According to r2SCAN meta-GGA, tetragonal PrNiSb2 in P4/nmm has a percentage change in lattice constant a for a volume change of 1% of 0.29 and an axial strain εc (%) at a volume strain of 1% of 0.42. At the r2SCAN+rVV10 level, CsNaTe in P4/nmm (at 300 K) shows a κph of 1.3 W/mK, an isotopically pure lattice thermal conductivity of 1.3 W/mK, a lattice thermal conductivity of a polycrystal with 100 nm grains of 0.97 W/mK, a phononic thermal diffusivity of 1.2 mm²/s, a CV of 1.03 MJ/(m³ K) and a heat-capacity-weighted relative anharmonic linewidth (% of phonon frequency) of 2.4. At the r2SCAN meta-GGA level, MgTiIrGa in F-43m shows a V/N of 14.9 A^3/atom. At the r2SCAN meta-GGA level, trigonal SrCaAg2P2 in P-3m1 shows a hole Fröhlich coupling constant of 0.522, a hole polaron binding energy of 13 meV, a hole effective mass including the polaron correction of 0.19 m_e and an average energy of the polar longitudinal-optic modes of 25 meV. At the r2SCAN meta-GGA level, NASICON-type RbHf2(PO4)3 shows a phonon cutoff frequency of 1229 1/cm, a centroid of the phonon DOS of 469 1/cm, an equivalent Debye temperature for the first phonon frequency moment of 900 K, a largest phonon band gap of 364 1/cm, a zero-point energy of 87.3 meV/atom and an isochoric specific heat capacity (298 K) of 0.413 J g⁻¹ K⁻¹. At the r2SCAN+rVV10 level, trigonal WMoS4 in P-3m1 (at 600 K) shows a lattice thermal conductivity κL in the a direction of 72 W/mK, a lattice thermal conductivity along [010] of 72 W/mK and a κL,c of 0.65 W/mK. At the r2SCAN + spin-orbit coupling level, hole transport in orthorhombic Ag2TeS in Cmc2_1 (remark: The undoped crystal's own electrons and holes change the coefficient by 10 μV/K or more up to 10²⁰ per cm³ at 300 K, up to 10²⁰ at 600 K and up to 10²¹ at 900 K, and the second set's often at heavier doping and lower temperature too. Those values, of which some even have their sign reversed, hang on the overlap, and on giving electrons and holes the same relaxation time. r2SCAN can close a real gap. HSE06 gives these bands no gap) shows a thermopower S with 1e+18 carriers/cm³ at 900 K of -37 μV K⁻¹, a thermopower S with 1e+19 carriers/cm³ at 900 K of -37 μV K⁻¹, a thermopower S with 1e+20 carriers/cm³ at 900 K of -33 μV K⁻¹ and a thermopower S with 1e+21 carriers/cm³ at 900 K of 27 μV K⁻¹. At the r2SCAN meta-GGA level, orthorhombic Sb3AsS6 in Cmc2_1 (remark: signs depend on the cell's orientation) shows a SHG coefficient d32 of -32.2 pm/V, a SHG coefficient d33 of -29.2 pm/V and a SHG coefficient d31 of -28.5 pm/V. According to r2SCAN+rVV10 and r2SCAN, spinel Y2MgSe4 has an average energy of the polar longitudinal-optic modes of 31 meV. According to r2SCAN meta-GGA, hexagonal LiTl3Mo2O8 in P6_3mc (remark: without LO-TO splitting) has a highest phonon wavenumber at q = 0 (without LO–TO splitting) of 979 1/cm. According to r2SCAN meta-GGA, fluorite-type niobium dihydride has a mean Nb on-site force constant of 207 N/m and a mean H on-site force constant of 91 N/m. At the r2SCAN meta-GGA level, Sr2YCu2GaO7 in Ima2 (at 300 K) shows a 50% thermal conductivity accumulation frequency of 67 1/cm and a 90% thermal conductivity accumulation frequency of 333 1/cm. At the r2SCAN meta-GGA level, YbRhIn2 in Cmcm shows a V/N of 21.7 A^3/atom. At the r2SCAN + spin-orbit coupling level, negative charge carriers (e⁻) in monoclinic Ag2GeTe3 in Cc (remark: The undoped crystal's own electrons and holes change the coefficient by 10 μV/K or more up to 10¹⁸ per cm³ at 300 K, up to 10¹⁹ at 600 K and up to 10²⁰ at 900 K, and the second set's often at heavier doping and lower temperature too. Those values hang on the gap, and on giving electrons and holes the same relaxation time. r2SCAN usually makes a gap too narrow. HSE06 gives these bands a gap of 0.27 eV) shows a thermopower S with 1e+18 carriers/cm³ at 900 K of -26 μV K⁻¹, a thermopower S with 1e+19 carriers/cm³ at 900 K of -55 μV K⁻¹, a thermopower S with 1e+20 carriers/cm³ at 900 K of -171 μV K⁻¹ and a thermopower S with 1e+21 carriers/cm³ at 900 K of -84 μV K⁻¹. According to r2SCAN and HSE06, Rb2TcF6 in P-3m1 has a highest LO frequency of the IR-active modes of 625 1/cm. At the PBEsol + spin-orbit coupling level, tetragonal La3Ir2B2N3 in I4/mmm shows a plasma energy ħω_p along a of 3.1 eV and a ħω_p,c of 2.1 eV.